According to r2SCAN ΔSCF, zirconium at the lanthanum position in hexagonal La2O3 (charge -1, atom: O with 1 Zr at 2.13 Å and 4 La at 2.74 to 2.75 Å, 2.1 Å from the defect) (remark: such values missed their lab check) has an O 1s binding energy shift with respect to the corresponding site in the pristine bulk of 0.33 eV, an O 1s BE shift referenced to the mean over O sites in the pristine host of 0.06 eV, an O 1s initial-state CLS vs. the equivalent site in defect-free bulk of 0.29 eV and a final-state contribution to the O 1s core-level shift relative to the same site in the perfect crystal of 0.04 eV. According to DFT-r2SCAN, an O atom (bonded to 1 Ga and 3 Zn; 2.84 Å from the defect) at an O vacancy with one H 3.5 Å away (charge -1; as H on metal; the missing O was bonded to 2 Ga and 1 Zn; the metals nearest to the vacant site are Ga at 1.3 Å, Ga at 1.8 Å, Zn at 2.1 Å, Ga at 3.2 Å and Ga at 3.5 Å) in a-GaZnO (Ga:Zn = 2:1) (remark: such values missed their lab check; a learned potential made the glass; metals trap two of the electrons) has a C_Q(¹⁷O) of 2.13 MHz and an asymmetry parameter η of the electric field gradient tensor of 0.73. According to harmonic transition-state theory on RPBE//rev-vdW-DF2, the reaction Cu(CH3CH(CH2)CH3)* + H* → Cu* + CH3CH(CH3)CH3* on Al/Cu-terminated θ-CuAl2(101) (remark: the barrier may be far too high, as the path may not begin at the reactant's lowest pose; the path may not begin at the reactant's pose) has a log10 kb (s⁻¹ per site, unit coverages) at 300 °C of -1.9. According to binary-encounter-Bethe (BEB) theory on G0W0 levels//ωB97X-D3(BJ), gaseous RuCl2(OH) (name: dichloro(hydroxo)ruthenium) (remark: not checked against measurements; a ground state's spin is unsure) has a peak total electron-impact ionisation cross-section of 14.3 Å² and an electron energy at the peak of the ionisation cross section of 76 eV. At the PBE0-D3(BJ)/SMD//B3LYP-D4 level, the reaction of H3O⁺(aq) with the GeO2 model cluster Ge(OH)3-OGe(OH)3 that hydrolyzes the Ge–O bond (microsolvated by 4 extra waters, 1 mol/L etchant, associative route) (remark: this method missed its lab check; probably too high, as the hydronium must stay beside the bond) shows a relative free energy of the product complex (PC) at 25 °C, with the sum of the isolated reactants set to zero of 22.5 kJ mol⁻¹. At the DFT-HSE06 level, Be on C's site next to Mg on C's site in C [Fd-3m] (charge +1, spin 1/2, about Cs symmetry, nucleus: C with 4 C at 1.54 to 1.55 Å, 2.39 Å from the atom with the most spin, mean of 2 alike) shows a smallest-magnitude principal value of the ¹³C hyperfine tensor of 16.3 MHz, a ¹³C hyperfine tensor eigenvalue with the second-largest absolute value of 16.4 MHz, a principal ¹³C hyperfine coupling constant of largest magnitude of 30.9 MHz and a part of the ¹³C hyperfine constant a_iso due to core-electron spin polarization of -4.69 MHz. At the transition-state theory on RPBE//r2SCAN+rVV10 level, the reaction O-Zr(NMe2)3* + H2O → O-Zr(NMe2)2(OH)* + HNMe2 (co-reactant's ligand exchange; following O-H* + Zr(NMe2)4 → O-Zr(NMe2)3* + HNMe2; the grafted Zr is bonded to two O and one OH of the surface) on amorphous Ta2O5 with 4.7 OH per nm² (1.27 nm² cell) (remark: r2SCAN+rVV10 missed its lab check on barriers; a higher saddle may lie on the way; one patch of a glass that a learned potential made; the reference surface relaxed to a lower form; the starting fragment isn't quite the equation's) shows a log10 k (s⁻¹) for barrier crossing from the adsorbed state, 300 °C of 4.1 and a log10 k (s⁻¹) for barrier crossing from the adsorbed state, 400 °C of 5.3. According to r2SCAN+rVV10, the reaction Zn-O + H2O → Zn-OH + H-O of one molecule with one Zn-O bond in amorphous ZnSnO3 (at the bond with the lowest transition state found) (remark: barely checked against measurements; a learned potential made the glass; probably about 0.2 eV too low, to judge by coupled cluster on molecules; the search is unsure in glasses with a metal) has a transition-state energy above the molecule's lowest state beside the bond of 0.46 eV. At the r2SCAN+rVV10 level, the band of the Si-O stretch of O bonded to Hf and Si (mixed with the Hf-O stretch of O bonded to Hf and Si; one mode per cell) at the reacting site after the step O-HfI3* + H2S → O-HfI2(SH)* + HI (earlier: HfI4 binds at O-H and loses I as HI) on hydroxylated (101) face of α-cristobalite SiO2 with 4.9 OH nm⁻² present as single silanols (cell area 1.6 nm²) (remark: the product may have lower forms) shows an average interatomic distance in the bonds that stretch of 1.619 angstrom, a Cartesian spring constant between the bonded atoms along the internuclear axis of 23.0 eV/Å² and a relative contribution of the named vibration to the band of 50 %. At the DFT-r2SCAN level, a Zn atom (bonded to 4 O; 3.44 Å from the defect) at an O vacancy with one H 2.1 Å away (charge -1; as H on metal; the missing O was bonded to 3 In; the metals nearest to the vacant site are In at 1.7 Å, In at 1.8 Å, In at 2.2 Å, In at 3.6 Å and In at 3.9 Å) in a-InZnO (In:Zn = 5:1) (remark: not checked against measurements; a learned potential made the glass; the structure isn't a minimum in HSE06; metals trap two of the electrons, and in HSE06 such forms are almost never as stable as charge +1; without the cell's charged background, about 0.2 eV higher per unit of positive charge; with the core hole its sign may differ) shows a Zn 1s binding energy shift in the initial-state approximation, relative to the Zn mean in the pristine film of 0.20 eV and an initial-state Zn 1s core-level binding energy shift relative to the same atom in the defect-free structure of 0.11 eV. According to DFT (LDA), a bilayer of SnSSe (S-Sn-Se from the bottom) in AbC BaC stacking (anion positions in capital letters, lowest atomic plane first) (remark: not checked against measurements) has a VBM relative to the vacuum level above of -6.016 eV and a conduction band edge with respect to the vacuum level above the slab of -5.296 eV. According to HSE06 ΔSCF on r2SCAN+rVV10 geometries, a Si atom (bonded to 2 H and 2 Cl, and to O of the surface) of intact adsorbed SiH2Cl2 on hydroxylated MgO(111) substrate with 13.1 × 10¹⁴ bridging OH groups/cm² (surface concentration Γ = 1.09 nm⁻²) (remark: its lab check passed, but had no case like this; at best metastable, as a reacted form is lower; a bond of the surface opens) has a BE(Si 2p3/2) relative to E_vac of the surface prior to adsorption (single-line experimental calibration) of 104.94 eV. At the DFT-HSE06 level, tungsten at the hafnium position in ordered Hf0.5Zr0.5O2 [P-1] (ordered compound, μi set to the pure elements) (remark: a hybrid suits this metal reservoir poorly; not checked against measurements) shows a charge-state -3 formation energy (EF at the VB maximum) of 22.01 eV and a charge-state -4 formation energy (EF at the VB maximum) of 27.37 eV. According to LAK on r2SCAN geometries, an O atom (bonded to 3 In; 3.21 Å from the defect) at interstitial H (charge -1; as H on metal; nearest metals Ga at 1.6 Å, Ga at 2.9 Å, In at 2.9 Å, In at 3.0 Å and Ga at 3.2 Å) in amorphous In-Ga oxide (In:Ga = 3:1) (remark: such values missed their lab check; a learned potential made the glass; usually not the lowest form at this charge) has a C_Q(¹⁷O) of 4.73 MHz. At the BEEF-vdW on rescaled rev-vdW-DF2 geometries level, Si-terminated hexagonal MoSi2(10-11) slab with Cl in a subsurface interstitial position (1.4 Cl/nm², most stable site at depth ≤ 2.15 Å) (remark: the same calculation in rev-vdW-DF2 missed its lab check on pure metals; metastable, as a structure with a displaced host atom lies over 1 eV lower) shows a Cl absorption energy relative to gas-phase HCl − ½ H2 (negative = exothermic) of 6.69 eV and an energy relative to adsorbed Cl of 7.83 eV. At the DFT-r2SCAN level, an O atom (bonded to 3 In and 1 Ga at 1.84 to 2.57 Å) in a-InGaO (In:Ga = 2:1) (quenched structure 4, no defects) (remark: such values missed their lab check; a learned potential made the glass) shows a C_Q(¹⁷O) of 2.98 MHz and an asymmetry parameter η of the electric field gradient tensor of 0.65.